Calculated properties

[PBEsol+DMFT] full-Heusler MnCo2Al, biaxial ε∥ = +1.5%, (001) plane: largest paramagnetic-state d-shell local moment at long times = 3.191 μB, maximum equal-time d-shell moment = 3.425 μB
[PBEsol+DMFT] La3Mn2O7 (I4/mmm): largest paramagnetic-state d-shell local moment at long times = 4.271 μB, maximum equal-time d-shell moment = 4.356 μB
[PBEsol+DMFT] Mn5In (Cmmm), +2% uniaxial strain parallel to [010]: largest paramagnetic-state d-shell local moment at long times = 3.187 μB, maximum equal-time d-shell moment = 3.414 μB
[PBEsol+DMFT] Sc3CoPt2 (P4/mmm), biaxial ε∥ = -1.5%, (001) plane: largest paramagnetic-state d-shell local moment at long times = 0.426 μB, maximum equal-time d-shell moment = 1.463 μB, mass enhancement factor = 1.367
[PBEsol+DMFT] Mn3Pd4In (I4/mmm) (remark: not the ground state): largest paramagnetic-state d-shell local moment at long times = 3.951 μB, maximum equal-time d-shell moment = 4.036 μB
[PBEsol+DMFT] CoPtCuAl6 (P4mm): largest paramagnetic-state d-shell local moment at long times = 0.173 μB, maximum equal-time d-shell moment = 1.320 μB, mass enhancement factor = 1.111
[PBEsol+DMFT] Ti6In2N (P-3m1): largest paramagnetic-state d-shell local moment at long times = 0.303 μB, maximum equal-time d-shell moment = 1.657 μB, mass enhancement factor = 1.383
[PBEsol+DMFT] LiAg2MoO3F3 (R3), lattice parameters set to Na2LiMoO3F3 values: largest paramagnetic-state d-shell local moment at long times = 0.047 μB, maximum equal-time d-shell moment = 1.546 μB
[PBEsol+DMFT] LaMn7O12 (Im-3), at 4 GPa: largest paramagnetic-state d-shell local moment at long times = 3.955 μB, maximum equal-time d-shell moment = 4.032 μB
[PBEsol+DMFT] Co5Al3 (P3m1), lattice parameters set to Cu5Al3 values: largest paramagnetic-state d-shell local moment at long times = 1.144 μB, maximum equal-time d-shell moment = 1.753 μB, mass enhancement factor = 2.531
[PBEsol+DMFT] SrMnBi2 (I-4m2), pressure: 1.5 GPa: largest paramagnetic-state d-shell local moment at long times = 4.631 μB, maximum equal-time d-shell moment = 4.675 μB
[PBEsol+DMFT] IrNi3Cu4 (I4/mmm), pressure: 15 GPa: largest paramagnetic-state d-shell local moment at long times = 0.265 μB, maximum equal-time d-shell moment = 1.018 μB, mass enhancement factor = 1.538